[DFT-HSE06] monoclinic Cu2InPd3 (space group C2/m, monoclinic): density of states within about 0.4 eV of the Fermi level = 0.225 states/eV per atom
[HSEsol] tetragonal Nb3Pd2 (space group I4/mmm, tetragonal), neutral Vac_Pd, cell size N_atoms = 25: density of states within about 0.4 eV of the Fermi level = 0.644 states/eV per atom
[r²SCAN+SOC] B2 LaTl, neutral Vac_La, cell size N_atoms = 32: density of states within about 0.4 eV of the Fermi level = 0.801 states/eV per atom
[DFT-r2SCAN] tetragonal Cu4Ge4Ta5 (space group I4/m, tetragonal): density of states within about 0.4 eV of the Fermi level = 0.273 states/eV per atom
[DFT-r2SCAN] monoclinic N4TiZr3 (space group C2/m, monoclinic): density of states within about 0.4 eV of the Fermi level = 0.376 states/eV per atom
[DFT-r2SCAN] tetragonal NbZn (space group P4/nmm, tetragonal): density of states within about 0.4 eV of the Fermi level = 0.797 states/eV per atom
[HISS] orthorhombic Ge2La2Ni3PtSi2 (space group I212121, orthorhombic): density of states within about 0.4 eV of the Fermi level = 0.397 states/eV per atom, energy of mixing from La2Ni3PtGe4 and La2Ni3PtSi4 in the P-4m2 structure = 2.573 meV/atom
[DFT-PBEsol] tetragonal Cu3Ga4PdY2 (space group P-4m2, tetragonal), neutral Vac_Ga (site 3 of 3), cell size N_atoms = 30: density of states within about 0.4 eV of the Fermi level = 0.504 states/eV per atom
[DFT-r2SCAN] IrCo3Si2 (space group Pmc21): density of states within about 0.4 eV of the Fermi level = 0.587 states/eV per atom, spin polarisation near the Fermi level = -38.55 %, largest spin moment on one atom = 1.399 μB
[DFT-r2SCAN] Ti2Mo6CN3 (space group C2), neutral Mo vacancy (next to 3 N), 36-atom cell: density of states within about 0.4 eV of the Fermi level = 0.490 states/eV per atom
[r²SCAN+D3(BJ)] trigonal Hf2S5TaTe (space group P3m1, trigonal), Cl_S (site 4 of 5), 1/20 substitution: density of states within about 0.4 eV of the Fermi level = 0.390 states/eV per atom
[DFT-PBEsol] monoclinic Pt2RhSc (space group C2/m, monoclinic): density of states within about 0.4 eV of the Fermi level = 0.784 states/eV per atom, shear modulus (Hill average) = 118.9 GPa, Young's modulus (Hill average) = 303.2 GPa, Poisson's ratio (Hill average) = 0.275, longitudinal speed of sound in a polycrystal = 5.086 km/s, transverse speed of sound in a polycrystal = 2.834 km/s
[BEEF-vdW] tetragonal Mg2NSnY (space group P4/mmm, tetragonal), neutral Sn_Mg, cell size N_atoms = 30: density of states within about 0.4 eV of the Fermi level = 0.142 states/eV per atom
[rev-vdW-DF2] hexagonal Ge3Ti5 (space group P63/mcm, hexagonal), Pt_Ti (8-fold site), 1/20 substitution: density of states within about 0.4 eV of the Fermi level = 0.825 states/eV per atom
[mBEEF] Zr3GeN (space group Cmcm), Sc substituting for Zr (14-fold site), 1 in 18: density of states within about 0.4 eV of the Fermi level = 0.468 states/eV per atom
[HISS] CoAu5Sn2 (space group Pm): density of states within about 0.4 eV of the Fermi level = 0.261 states/eV per atom, spin polarisation near the Fermi level = -0.52 %, largest spin moment on one atom = 1.932 μB